[GGA-PBE] tetragonal SnGe2S3 (I4/mmm, #139): V/N = 21.9 Å3/atom